[PET-OMAD-S (machine-learned potential)] stannite-type silver zinc tin sulfide, under biaxial strain of +1% in the (001) plane (remark: without LO-TO splitting): highest zone-center phonon = 323 cm⁻¹
[HSE06] RuMn4Ta [F-43m], under biaxial strain of -2% in the (111) plane (remark: without LO-TO splitting): highest zone-center phonon = 374 cm⁻¹